1. amorphous In-Ga-Zn-O (In:Ga:Zn = 1:1:2), O atom (bonded to 1 In, 1 Ga and 1 Zn; 3.49 Å from the defect) at interstitial H (charge -1; as a hydroxyl; nearest metals Zn at 2.5 Å, Zn at 2.6 Å, Ga at 2.7 Å, In at 2.9 Å and Zn at 3.0 Å): r²SCAN (remark: such values missed their lab check; a learned potential made the glass; metals trap two of the electrons, and in HSE06 such forms are almost never as stable as charge +1; includes a lasting rearrangement of the glass) quadrupole coupling C_Q of ¹⁷O 4.79 MHz, field-gradient asymmetry η 0.54
2. trigonal W2C [P-31m], Ge impurity, chemical-potential range limited by precipitation of the pure elements or by vacancies forming spontaneously, without other compounds as competing phases: RPBE on r²SCAN geometries (remark: not checked against measurements) equilibrium activation energy of diffusion as an interstitial, from its most stable site (W-rich) 3.16 eV, equilibrium activation energy of diffusion as an interstitial, from its most stable site (C-rich) 3.21 eV
3. cubic BAs [F-43m], interstitial Fe, charge +1, 3 unpaired electrons, no free-carrier scattering, 1e20 defects/cm³, 300 K, relaxation-time approximation: HSE06 (partly with r²SCAN force constants) + T-matrix and Boltzmann transport (remark: the same calculation in r2SCAN missed its lab check on dopants that give free carriers; leaves out scattering by the defect's spin or reorientation; rough, as its electronic state depends on the k-points) phonon frequency (below which 50% of the heat is carried) 2.1 THz, phonon mean free path (below which 50% of the heat is carried) 700 nm
4. HCOOH(a) → COOH(a) + H(a) on the Ru(0001) surface with a preadsorbed oxygen density of 5.9 atoms/nm², surface cell area 1.02 nm²: rev-vdW-DF2 (remark: the barrier may be too high, as the path starts above the reactants' lowest state) C-H distance in the transition state (breaking bond) 1.45 Å, magnitude of the transition state's imaginary frequency (rigid slab) 661 cm-1, net Bader charge on the adsorbate in the transition state -0.45 e, zero-point correction to the forward barrier -0.16 eV
5. reaction 3 MoO2Br2(g) + 2 Si2H6(g) → Mo(s) + 2 MoOBr3(g) + 4 SiO(g) + 6 H2(g): ωB97M(2) with measured sublimation enthalpies (remark: the same calculation in ωB97M-V missed its lab check) reaction enthalpy at 298 K 4.34 eV
6. isolated aluminum adatom on the (111) surface of iridium subjected to 1.5% tensile biaxial strain: r²SCAN+rVV10 (remark: not checked against measurements; the program warned about an electronic state) hopping diffusion barrier in the easiest direction 0.313 eV
7. alpha-GaN, S-vacancy pair (S_N–Vac_N), lowest-energy configuration for each charge state: HSE06 (remark: its two charges lie on unlike sites or axes; not checked against measurements) transition level above the valence band top at a hydrostatic volume change of -1.5% (+1/0) 2.569 eV, transition level above the valence band top at a hydrostatic volume change of +1.5% (+1/0) 2.565 eV, transition level above the valence band top at -2% biaxial strain in the (001) plane (+1/0) 2.374 eV, transition level above the valence band top at +2% biaxial strain in the (001) plane (+1/0) 2.569 eV, transition level above the valence band top at -1% strain under uniaxial stress along [100] in the most favourable orientation (+1/0) 2.457 eV, transition level above the valence band top at +1% strain under uniaxial stress along [100] in the most favourable orientation (+1/0) 2.555 eV
8. orthorhombic TiSi [Pnma], I interstitial, another low-energy configuration, substitutional I on the Si sublattice with the ejected Si left off-lattice, I with 7 Ti and 4 Si neighbors and 0.10 Å from the closest Si site of the perfect crystal: r²SCAN+rVV10 on rescaled r²SCAN geometries (remark: not checked against measurements; the lowest interstitial has a host atom off its site, which may take a high barrier to reach; the small cell strains the interstitial, raising its energy) relative energy (above r2SCAN's most stable site, which has I next to 7 Ti and 4 Si, host Si displaced off the lattice sites; without zero-point energy) 0.14 eV
9. hydrogenated amorphous carbon (a-C:H, 36 at.% H, C96H54 cell), reaction C=C + NH3 → C(NH2)-CH of one molecule with one C=C bond, avg. over 3 typical bond sites: r²SCAN on r²SCAN+rVV10 geometries (remark: the same calculation in r2SCAN+rVV10 missed its lab check on reaction energies; the glass is a bond-switching model) reaction energy (from the free gas and the empty glass, negative if favourable) 1.39 eV
10. hexagonal La2O3 with a bare (0001) surface, surface O atom (bonded to H and 3 La; 0.5 Å above the adsorbate-free surface's top heavy atom) beside reacted HF (split into F (on La) and H (on O)), surface coverage 0.83 nm⁻²: HSE06 ΔSCF on r²SCAN+rVV10 geometries (remark: its lab check passed, but had no case like this; other products may be lower; a little less sure, as it converged slowly) core-level O 1s binding energy (from the vacuum level of the adsorbate-free surface, calibrated to one measured line) 535.88 eV
11. hexagonal Re [P63/mmc], Pt diffusion via vacancies, replacing rhenium, with a rhenium-site vacancy as its partner: PBEsol on r²SCAN geometries (remark: not checked against measurements) migration barrier (in all three dimensions) 2.32 eV, top of the highest hop in which the guest moves (above the lowest guest-vacancy pair) 2.32 eV, solute-vacancy binding energy (positive if they attract) 0.12 eV
12. pristine α-Al2O3(0001), W atom (in F4W; bonded to 4 F, and to 3 O of the surface) of the adsorbed product of the step WF5* → WF4* + F* (earlier: WF6 dissociates at its bond to F), surface coverage 0.73 nm⁻²: HSE06 ΔSCF on r²SCAN+rVV10 geometries (remark: not checked against measurements; the product may have lower forms; less sure, as electrons probably drifted into a level that the hole pulls down; less sure for a transition metal in a compound) core-level W 4f7/2 binding-energy shift (relative to W bonded to 6 F in gaseous WF6) -3.82 eV
13. H-passivated Ge(111), reaction GaCl3(g) + H* → GaCl2* + HCl(g) (exchange with a surface group; the two bonds swap partners) at a surface Ge atom, 1.25 nm² surface cell: r²SCAN+rVV10 length of the new Ga-Ge bond in the product 2.41 Å
14. SiH3N(CH3)2(ads) → SiH2N(CH3)2(ads) + H(ads) on CoSi2(111) (Si termination, Co precoverage 5.4 nm⁻²), surface cell area 1.12 nm²: harmonic transition-state theory on RPBE//rev-vdW-DF2 (remark: an adsorbed state may be short-lived; it may split as it lands; no saddle was found on the path; may be too fast, as any rise to the separated fragments isn't counted) log10 of the forward rate constant in s⁻¹ (200 °C) 13.0, log10 of the forward rate constant in s⁻¹ (300 °C) 13.1, log10 of the forward rate constant in s⁻¹ (400 °C) 13.1
15. In-Ga-O in the amorphous phase (In:Ga at. ratio 1:2), O atom (bonded to 3 Ga; 3.02 Å from the defect) at interstitial H (charge -1; as H on metal; nearest metals Ga at 1.7 Å, In at 1.9 Å, In at 2.4 Å, Ga at 2.9 Å and Ga at 3.4 Å): r²SCAN (remark: such values missed their lab check; a learned potential made the glass; usually not the lowest form at this charge) quadrupole coupling C_Q of ¹⁷O 5.92 MHz, field-gradient asymmetry η 0.43
16. N diffusion toward the bulk at the Si/Ti-terminated (131) face of TiSi2 in the C54 phase, axes a < b < c, the most weakly bound atom of an adsorbed layer of 9.5 N atoms/nm² (7 per cell), with the others left on the surface, from its most stable site up to 2.15 Å deep to that 2.15 to 4.3 Å deep: BEEF-vdW on rescaled rev-vdW-DF2 geometries (remark: not checked against measurements; the layer reconstructs the surface, and other reconstructions may be lower) overall barrier (without zero-point energy) 2.06 eV